## amorphous InGaZnO₄ quenched at 3 K/ps, O atom (bonded to 2 In and 2 Zn at 1.98 to 2.24 Å), quenched sample no. 2, free of defects
LAK on r2SCAN geometries results
remark: such values missed their lab check; a learned potential made the glass
¹⁷O QCC (C_Q): -2.18 MHz